Q: What does r²SCAN give for intermetallic La$_2$Ni$_2$Au (space group Cmmm, orthorhombic)?
A: The electron-phonon resistivity at 300 K is 35.7 μΩ-cm.

Q: What does AMSET without the carriers' screening of phonons (r²SCAN's bands fitted to HSE06's, with spin-orbit coupling) give for tetraindium tritelluride (space group Pnnm, orthorhombic)?
A: The AMSET-calculated electron mobility μ$_e$ at 300 K is 353 cm² V⁻¹ s⁻¹, the AMSET-calculated power factor (PF) at 300 K, maximised over electron concentration is 5.2 μW/(cm K²), the AMSET thermopower at n = 10¹⁹ cm⁻³ and T = 300 K is -109 uV/K, the peak n-type ZT at 300 K with an assumed lattice thermal conductivity is 0.13, the second-best-axis μ$_n$ at 300 K computed with AMSET is 359 cm² V⁻¹ s⁻¹ and the polar optical phonon scattering rate of electrons in the pure crystal at 300 K is 29.4 per ps.

Task: estimate the r²SCAN+rVV10 result for InSiS$_3$ (space group P$\bar{3}$1m, trigonal).
Answer: κ-weighted median phonon MFP (r2SCAN, BTE, 300 K) 94.4 nm and fractional four-phonon contribution to the inverse lifetime of heat-carrying phonons at 300 K from Boltzmann transport theory at the r2SCAN level 6.7 %

Q: What does r²SCAN, with independent particles give for WRe3 (space group P-6m2) (gap: HSE06, wavelength: 193, period: 100, width: 30, height: 150)?
A: The refractive index n of the film at 193 nm is 1.54 and the extinction coefficient κ of the film at a wavelength of 193 nm is 3.14.

Task: estimate the HSE result for K$_4$MgCl$_6$ (potassium magnesium chloride) (space group Im$\bar{3}$m, cubic).
Answer: computed lowest direct bandgap 6.31 eV

Q: What does r²SCAN give for the (111) surface of Hf2Si (space group I4/mcm)?
A: The specific surface energy is 2.42 J/m^2.

Q: What does r²SCAN+rVV10 give for Li$_3$ErI$_6$ (lithium erbium iodide) (space group C2, monoclinic)?
A: The formation energy per atom is -1.46 eV/atom.

Task: estimate the perturbation theory for the dielectric response (r²SCAN) result for AgZn$_2$AlSe$_4$ (silver zinc aluminum selenide) (space group I$\bar{4}$, tetragonal).
Answer: ε$_∞$ (polaron model input) 6.35